First-principles data

compound	functional	remark	interstitial or interstitialcy Ni defect energy, with the most stable Ni state there as zero [eV]
Ni diffusion within the Σ5 symmetric tilt grain boundary with (210) boundary plane and [001] tilt axis in fcc Ag	DFT-PBEsol	the same calculation in r2SCAN missed its lab check; may depend on the cell's width	0.19